Calculated properties

Task: estimate the rev-vdW-DF2 result for Br2Cl2GaI (space group P2/c).
Answer: average volume per atom 33.7 Å^3/atom

Q: What does r²SCAN give for Bi2ThO4Te (space group P4/mmm)?
A: The crystal density is 9.55 g/cm^3, the energy relative to competing phases is 28 meV per atom, the E_coh is 5.16 eV atom⁻¹ and the DOS at EF is 0.00 per eV per atom.

Q: What does r2SCAN+rVV10 give for BrFSn (space group Pnma)?
A: The average volume per atom is 23.0 Å^3/atom.

Q: What does r²SCAN give for double perovskite MgO6Pb2Te (space group R-3)?
A: The E_f is -1.62 eV atom⁻¹.

Q: What does r²SCAN give for GeS2Sr (space group P2_1/m)?
A: The E_f is -1.39 eV atom⁻¹.

Task: estimate the r2SCAN+rVV10 result for Ca4In2N (space group I41/amd).
Answer: average volume per atom 24.5 Å^3/atom

Task: estimate the GW (G0W0@r2SCAN) result for FGeHSe (space group P2_1) (start: r²SCAN).
Answer: calculated Eg 1.99 eV

Q: What does GGA-PBEsol give for Pt2Sb2SrY (space group P-3m1)?
A: The average volume per atom is 24.1 Å^3/atom.